Simulation summary

crystal & symmetry & case & functional & remark & volume per atom [A^3/atom] \\
\hline
IrCo₂ & #164 & uniaxial strain ∥ [0001]: -1.2% & GGA-PBEsol & not the ground state & 12 \\